ordered InSe0.25S1.75 (Cm)
functional: r²SCAN+D3(BJ)
mean electron mass: 0.24 electron masses